Calculations on Pb₂ZrSnO₆ in P4mm with GGA-PBEsol yield a hole effective mass (harmonic mean over directions) of 0.667 m0. Calculations on Zr₂CAl MAX phase in P6₃/mmc with r²SCAN yield a volume per atom of 17.4 Å^3/atom. Calculations on Li2PbHfSe4 in Pmm2 (at 3 GPa) with PET-OMat-S (machine-learned potential) yield a volume per atom of 22.3 Å^3/atom. Calculations on InGa₃S₄ in P3m1 with HSE yield a calculated VBM–CBM gap of 2.15 eV. With PBE+U, we obtain for GdFe₂SiC in Cmcm a maximum local spin moment of 6.890 μB. Calculations on GeCr₂SiS₆ in R3 with rVV10 (remark: not the ground state) yield a magnetic moment per atom of 0.60 Bohr magnetons per atom. Calculations on MnAs in Pnma with PET-OMat-S (machine-learned potential) yield a volume per atom of 14.1 Å^3/atom. Calculations on HfZrO₄ in I4₁/a with GGA-PBEsol yield an enthalpy of formation of -3.59 eV per atom.